When the gas-phase reaction LaCp2(NHMe) → LaCp2 + NHMe is calculated with a collision-limit estimate on ωB97M-V//PBE0-D3(BJ) (remark: not checked against measurements), the log10 k_∞ (s⁻¹), upper bound, 200 °C is -21.5, the log10 k_∞ (s⁻¹), upper bound, 300 °C is -14.3 and the log10 k_∞ (s⁻¹), upper bound, 400 °C is -9.3.

We ran a collision-limit estimate on PBE0-D3(BJ) on the gas-phase reaction IrCp(CO)(SMe2) → IrCp(SMe2) + CO (remark: not checked against measurements; a ground state's spin is unsure) and found that its log10 k_∞ (s⁻¹), upper bound, 300 °C is -8.7.